DFT results

DFT-PBE predicts that substitutional W on the Ti site in CrTiCN (R3m, no. 160) (+2% equibiaxial strain parallel to (0001), W doping level 25%) (remark: not the ground state) has a total spin moment per cell of 8.124 Bohr magnetons and a highest spin moment of any atom of 2.052 Bohr magnetons. DFT-PBEsol gives substitutional Cu on the Mg site in MgCdZnO$_{3}$ (P3m1, no. 156) (1-in-4 doping, with -1% equibiaxial strain parallel to (0001)) a total spin moment per cell of 1.04 Bohr magnetons and a highest spin moment of any atom of 0.571 Bohr magnetons. DFT-PBEsol predicts that Lu substituting for Sr in Sr2NiTeO6 (I4/m) (1 in 6) (remark: not the ground state) has a total spin moment per cell of 5.006 Bohr magnetons and a highest spin moment of any atom of 1.398 Bohr magnetons. hybrid DFT (HSE06) predicts that V substituting for Hf in Hf2N2S (P-3m1) (1 in 12) has a total spin moment per cell of 1 Bohr magnetons and a highest spin moment of any atom of 1.106 Bohr magnetons. DFT (r2SCAN) predicts that a neutral Ge vacancy in Mg2GeO4 (Fd-3m) (28-atom cell) has a total spin moment per cell of 3.999 Bohr magnetons. DFT (LDA) predicts that substitutional As on the Se site (next to 3 Ga) in InGa$_{3}$Te$_{2}$Se$_{2}$ (P3m1, no. 156) (1/8 substitution) (remark: doubtful) has a total spin moment per cell of 0.118 Bohr magnetons and a highest spin moment of any atom of 0.029 Bohr magnetons. DFT-PBE predicts that a neutral vacant Ga site in a sheet of GaS (periodic cell with 36 atoms) has a total spin moment per cell of 1 Bohr magnetons and a highest spin moment of any atom of 0.139 Bohr magnetons. HSEsol predicts that a neutral vacant Sb site (next to 1 Al and 3 In) in ordered In$_{0.5}$Al$_{0.5}$Sb (R3m, no. 160) (periodic cell with 28 atoms) (remark: doubtful) has a total spin moment per cell of 1 Bohr magnetons.